DFT results

compound	symmetry	system	method	remark	result
K1 La1 S4 Si1	P2₁	calcium-on-potassium substitution (Ca_K), 1/4 substitution	HSE06	-	calculated widest gap in the density of states around EF 3.270 eV; calculated HOMO-LUMO gap 0.000 eV
Bi1 La1 O4	C2/c	-	r2SCAN+D3(BJ)-ATM	-	formation enthalpy -2.19 eV per atom
Mo1 Nb1 W2	F4̄3m	tantalum-on-tungsten substitution (Ta_W) (next to 4 Mo and 4 W), 1/16 substitution	PBEsol	-	substitutional energy -0.18 eV
B1 Co1 Rh2 Sc1	P4/mmm	-	PBEsol+DMFT	-	largest persistent d-electron local moment in the paramagnet 0.657 Bohr magnetons; largest instantaneous d-electron local moment 1.490 Bohr magnetons
Mg2InCuAl3Ge2	Amm2	-	r2SCAN	-	formation enthalpy -0.08 eV per atom
Mg6 S5 Se1 Te2 Zn2	Fmm2	-	SevenNet-0 (machine-learned potential)	-	formation enthalpy -1.11 eV per atom
BaTiBi3	P63/mmc	Ca substituting for Ba, 1 in 6	BLYP	-	electronic DOS in a window of about ±0.4 eV centered on the Fermi energy 0.654 states/eV per atom
sulfuric anhydride	P2₁/c	hydrogen-on-oxygen substitution (H_O) (site 1 of 3), 1/24 substitution	r2SCAN+D3(BJ)	-	a-axis length 6.284 angstrom; unit-cell parameter b 4.072 angstrom; unit-cell edge length c 8.871 angstrom; mean dopant–neighbour distance over the 2 closest atoms 1.801 angstrom; ΔV_atom/V_atom 2.703 %
Pb3 Se5 Sn2 (010) surface	Immm	9.1 Å slab	GAM	-	electron affinity 3.54 eV
Ir2Sn3	C2/c	(100) surface, 9.9 Å film	HSE12	-	work function 4.28 eV
AuAl	P4/nmm	(001) surface, 10.5 Å film	PBEsol	-	surface energy γ 1.05 J/m2
NiAs-type cobalt monoantimonide	-	bismuth-on-antimony substitution (Bi_Sb), 1/16 substitution	r2SCAN+SOC	doubtful: it includes the strain energy of another functional's geometry	substitutional energy 0.97 eV
Ga3 In1 P2 Sb2	R3m	neutral antisite gallium on the phosphorus sublattice (Ga_P) (site 2 of 2), 32-atom host supercell	r2SCAN	-	mean radial displacement of the defect's first coordination shell (positive outward) -0.010 angstrom; maximum atomic displacement in the host lattice 0.033 angstrom
Cl4 Er1 Na1	P2/c	-	TASK	-	net spin moment 0.50 μ_B/atom
Co1 Ge1 Sn1 (110) surface	F4̄3m	18.7 Å slab	r2SCAN	-	surface energy γ 1.05 J/m2
La3 Ni2 Rh1 Sn3 (101̄0) surface	P6̄2m	6.4 Å slab	HISS	-	electronic DOS in a window of about ±0.2 eV centered on the Fermi energy 0.412 states/eV per atom
Br1 Cl1 I2 Zr2	P1	-	HSE06+D3(BJ)	-	calculated band gap Eg 0.79 eV
In4GaAlAs6	Pm	neutral Al interstitial, 24-atom cell	PBEsol	-	calculated HOMO-LUMO gap 0.000 eV
In1 Sb3 Se6	P2₁/m	-	HSE06	-	calculated direct band gap 0.965 eV
Si2 Ta3	P4/mbm	tin-on-silicon substitution (Sn_Si), 1/12 substitution	HISS	-	electronic DOS in a window of about ±0.4 eV centered on the Fermi energy 0.379 states/eV per atom
Mg1 O5 Sr1 Zn3	Cm	-	MACE-MPA-0 (machine-learned potential)	-	largest normal-mode wavenumber at the simulation cell's Brillouin-zone center 532.6 cm^-1
Al4 Cu1 La2 Pd3	P4̄m2	lithium-on-palladium substitution (Li_Pd) (4-fold site), 1/12 substitution	HSE06	doubtful: it includes the strain energy of another functional's geometry	substitutional energy 1.94 eV
Mg1 Ni1 Sc1 (001) surface	Cmcm	5.7 Å slab	HSE06	-	calculated band gap Eg 0.00 eV
Mg2 Sc1 Y3	P4/mmm	neutral antisite scandium on the magnesium sublattice (Sc_Mg), 54-atom host supercell	r2SCAN	-	electronic DOS in a window of about ±0.4 eV centered on the Fermi energy 1.257 states/eV per atom
Nb4Au	C2/m	(100) surface, 20.2 Å film	LDA	doubtful: it includes the strain energy of another functional's geometry	surface energy γ 3.48 J/m2
O6 Pb3 Ru1	Cmc2₁	neutral hydrogen at an interstitial site (Hᵢ), 40-atom cell, chemical potentials of the pure elements	SevenNet-0 (machine-learned potential)	doubtful: it includes the strain energy of another functional's geometry	formation energy E_f -0.80 eV
Ge1 O8 Zr3	I4̄2m	tungsten-on-germanium substitution (W_Ge), 1/4 substitution	r2SCAN+D3(BJ)	-	substitutional energy 1.21 eV
Pt3 S1 Se7 Ti1	Cm	neutral selenium vacancy (V_Se) (site 3 of 7), 24-atom host supercell	LDA	-	calculated HOMO-LUMO gap 0.000 eV
Cu1 Pt3	-	slab model of the (110) surface, ~10 Å thick ({100} of the parent cubic lattice), outermost Pt replaced by Ti	PBEsol	-	electronic DOS in a window of about ±0.2 eV centered on the Fermi energy 0.927 states/eV per atom; spin polarisation near the Fermi level 14.91 %; maximum spin magnetic moment on a single atom 1.112 Bohr magnetons
Al2 As2 In1 N1	Cm	silicon-on-nitrogen substitution (Si_N), 1/6 substitution	r2SCAN	-	electronic DOS in a window of about ±0.4 eV centered on the Fermi energy 0.140 states/eV per atom
Mg1 Pd8 (100) surface	I4/mmm	12.4 Å slab	PBEsol	-	surface energy γ 2.02 J/m2
Hf5TaW2C8	P2/m	-	PBEsol	-	V/N 11.5 Å³/atom